Formula, Case, Method, Bader charge of one Hf atom 4.0 Å from the defect center [e], Bader charge of one O atom 4.9 Å from the defect center [e]
baddeleyite-type HfO2, "Sr_Hf–H_i center, q = -1", r2SCAN meta-GGA, 2.64, -1.35